First-principles data

Ba3Mo2O7 [I4/mmm]
functional: hybrid DFT (HSE06)
maximum on-site magnetic moment: 0.95 μ_B
saturation magnetisation μ_0M_s: 0.00 T

chalcopyrite ZnSnP2 [I-42d]
functional: PBEsol, with HSE06's band energies
acoustic scattering fraction of the p-type resistivity ρ_ac/ρ (nearest 5%): 20 %
hole momentum relaxation time: 75 fs
hole mobility parallel to the c axis of a uniaxial crystal: 260 cm2/V·s
hole mobility μ_h along the most favorable axis, calculated with full matrix elements: 260 cm2/V·s
magnitude of the thermoelectric power α for hole doping of 10¹⁸ cm⁻³ within that model: 450 μV K⁻¹
hole density-of-states effective mass (HSE06 bands): 0.89 mₑ